Calculated properties

crystal & method & remark & result \\
\hline
decomposition of surface-bound Mo(OH)F$_4$ to surface-bound MoOF$_4$ and hydrogen adatom on Mo(110) & harmonic transition-state theory on RPBE//rev-vdW-DF2 & - & log10 k$_f$(200 °C) in s⁻¹ 7.2; log10 k$_f$(300 °C) in s⁻¹ 8.4; log10 k$_f$(400 °C) in s⁻¹ 9.2; log10 of the reverse rate coefficient in s⁻¹ per surface site at 300 °C, for unit coverages of the reacting species 1.5 \\
cyclo[C(C(C)(CH))CHCHC(CH$_2$)CHCH]* + O* → cyclo[C(C(C)$_2$)CHCHC(CH$_2$)CHCH]* + OH* on Ru(0001) & harmonic transition-state theory on optB88-vdW//rev-vdW-DF2 & the same calculation in rev-vdW-DF2 missed its lab check on barriers & log10 of the forward rate constant in s⁻¹ at 200 °C, per site at unit coverages -2.7; log10 of the forward rate constant in s⁻¹ at 300 °C, per site at unit coverages 0.1; log10 of the forward rate constant in s⁻¹ at 400 °C, per site at unit coverages 2.1; log10 of the reverse rate coefficient in s⁻¹ per surface site at 300 °C, for unit coverages of the reacting species 5.3 \\